At the ωB97M-V//r2SCAN+rVV10 level, (1,3-cyclohexadiene)(p-cymene)ruthenium adsorbed on a full inhibitor layer of acetic acid (bound by AcOH + OH* → C2H3O2* + H2O; 0.7 per nm²) on methylated amorphous SiO2 with 2.8 Si-CH3/nm² and 1.4 OH/nm² (model of SiOCH) (simulation cell cross-section 1.45 nm²) (remark: not checked against measurements; one patch of a glass that a learned potential made; the slab may have a lower form) shows an adsorption energy for molecular (undissociated) adsorption, negative if favourable of -0.89 eV.